Calculated properties

RPBE run on trigonal Pb2GeTeSe2 (11-20) surface [P3m1, No. 156] (remark: relaxed again to a volume 10% larger than its try's) finished: RPBE adsorption energy of O = 1.00 eV
RPBE run on monoclinic Sc6As2S (310) surface [C2/m, No. 12] finished: RPBE adsorption energy of O = -3.49 eV, adsorption energy of CO calculated with the RPBE functional = -3.38 eV, DFT-RPBE adsorption energy of atomic oxygen minus that of CO = -0.11 eV
RPBE run on tetragonal WSi2 (110) surface finished: RPBE adsorption energy of O = -0.65 eV, adsorption energy of CO calculated with the RPBE functional = -1.86 eV, DFT-RPBE adsorption energy of atomic oxygen minus that of CO = 1.21 eV
RPBE run on monoclinic Fe6Ga5 (023) surface [C2/m, No. 12] finished: RPBE adsorption energy of O = -0.54 eV, RPBE adsorption energy of C = 1.94 eV, carbon adsorption energy minus oxygen adsorption energy calculated with the RPBE functional = 2.476 eV